DFT results

| Crystal | Space group | Case | Theory | Remark | Result |
|---|---|---|---|---|---|
| ZrMnGe | P-62m | - | r2SCAN | - | net magnetic moment 0.96 μB/atom |
| NaBaPd | Pnma | - | r2SCAN | - | net magnetic moment 0.00 μB/atom |
| BaNb4O3N2 | I4/mmm | - | r2SCAN | - | volume 13.9 Å³/atom |
| La2Ta2O7Cl2 | C2/m | - | r2SCAN | - | volume 15.1 Å³/atom |
| Cs2K5Mo3O13 | P2/c | - | r²SCAN+U | - | calculated least direct gap 1.95 eV |
| CaAl2ThO6 | Pmc21 | - | HSE06 | - | calculated least direct gap 6.52 eV; calculated band gap with spin-orbit coupling 6.37 eV |
| LaCoN | P42/mmc | - | r2SCAN | - | largest atomic moment 1.41 μB; magnetisation 0.00 T; size of the spin polarisation at Fermi level 0.00 %; lead of parallel spins over the best other order -8 meV per magnetic atom |
| Ba2SrTeO6 | C2/m | (11-1) surface | band alignment in G0W0 (on r²SCAN's bands) | from the mean of two faces 0.7 eV apart; about 1.3 eV less on a face of like energy | ionisation energy by G0W0 at the most stable face 6.25 eV; electron affinity by G0W0 at the most stable face 0.08 eV |
| Be6SiCl4F12 | I-43m | - | r2SCAN | - | bulk modulus 63 GPa |
| HfSiAs | P4/nmm | H interstitial defect | r2SCAN | - | binding energy of one added H atom -0.39 eV; volume that one added H atom takes up 3.2 Å³; change of the cell's net moment with one H atom added 0.00 μB |
| Sr20Ag33 | Immm | - | r²SCAN+rVV10 | - | calculated band gap 0.00 eV |
| Ti12Mo4N15 | P4/mmm | neutral N vacancy, N-rich | r2SCAN | - | formation energy 1.05 eV |